TaWS2Se2 (R3m) | DFT-HSE06 | density of states within about 0.4 eV of the Fermi energy 0.302 states/eV per atom
RuRh4 (C2/m), O(i)^0, supercell size: 30 atoms | N12 | density of states within about 0.4 eV of the Fermi energy 1.244 states/eV per atom
Ta2WCN2 (P1), O(N) (site 2 of 2), 1 out of 12 | DFT-HSE06 | density of states within about 0.4 eV of the Fermi energy 0.148 states/eV per atom
Ir3PtNi4Si8 (Pm), neutral Ni interstitial, 32-atom cell | DFT-r2SCAN | density of states within about 0.4 eV of the Fermi energy 0.232 states/eV per atom
TaVMoRu (P4mm), neutral vanadium-on-Ru antisite defect, supercell size: 32 atoms | r2SCAN+SOC | density of states within about 0.4 eV of the Fermi energy 0.551 states/eV per atom
antiperovskite La3InN (Pm-3m) | DFT-PBEsol | density of states within about 0.4 eV of the Fermi energy 0.557 states/eV per atom
Y6AuAg5 (P2/m) | DFT-HSE06 | density of states within about 0.4 eV of the Fermi energy 0.533 states/eV per atom
BaMo6Te8 (R-3), C(i)^0, supercell size: 30 atoms | DFT-r2SCAN (remark: doubtful: the average over energy may be far from the value at the Fermi level itself, and can even change the other way) | density of states within about 0.4 eV of the Fermi energy 0.283 states/eV per atom
Rh3GeBi2 (Cmc21) | HISS | density of states within about 0.4 eV of the Fermi energy 0.394 states/eV per atom
TiMnFe2Ir2Al2 (P-4m2), Ir(Fe)^0, supercell size: 32 atoms | DFT-PBEsol | density of states within about 0.4 eV of the Fermi energy 0.484 states/eV per atom | electron spin polarization in an energy window around EF 79.39 % | total magnetic moment per cell 13.03 Bohr magnetons | highest spin moment of any atom 2.829 Bohr magnetons
LaMgPd2Hg (F222) | mBEEF | density of states within about 0.4 eV of the Fermi energy 0.516 states/eV per atom
ZnNbF6 (R-3), V(Nb)^0, supercell size: 32 atoms | DFT-PBEsol | density of states within about 0.4 eV of the Fermi energy 0.758 states/eV per atom
Sr3Ti2AlO9 (P-3m1), Hf substituting for Ti, 1 in 6 | DFT-HSE06 | density of states within about 0.4 eV of the Fermi energy 0.310 states/eV per atom
plutonium selenide (PuSe) (Pm-3m) | DFT-PBEsol | density of states within about 0.4 eV of the Fermi energy 2.273 states/eV per atom | electron spin polarization in an energy window around EF 93.46 % | highest spin moment of any atom 5.269 Bohr magnetons
Ba3Fe2O8 (R-3m) | MS-B86bl (remark: doubtful: the average over energy may be far from the value at the Fermi level itself, and can even change the other way) | density of states within about 0.4 eV of the Fermi energy 0.470 states/eV per atom
BaPtPdIn2 (P4/nmm), Ba(i)^0, supercell size: 30 atoms | r2SCAN+SOC | density of states within about 0.4 eV of the Fermi energy 0.495 states/eV per atom